DFT results

orthorhombic HfWO<sub>4</sub> (Pmn2<sub>1</sub>), +2.4% biaxial strain in the (001) plane, other dimensions held
functional: WC
D(E) averaged from about 0.4 eV below to about 0.4 eV above E<sub>F</sub>: 0.394 states/eV per atom
strain energy per atom: 22.25 meV/atom
mean in-plane normal stress in the tension-positive convention: 11.85 GPa